First-principles data

| Formula | Case | Method | Remark | Mean length of the stretching bonds [Å] |
|---|---|---|---|---|
| (10-10) surface of α-quartz SiO₂ bearing 7.6 vicinal silanols per nm² | band of the symmetric Si-C stretch of CH3 bonded to Si (mixed with the symmetric Si-O stretch of O bonded to two Si; one mode per cell) at the reacting site after the step O-H* + SiMe3(NMe2) → O-SiMe3* + HNMe2, 1.3 nm² supercell | rev-vdW-DF2 | the product may have lower forms | 1.867 |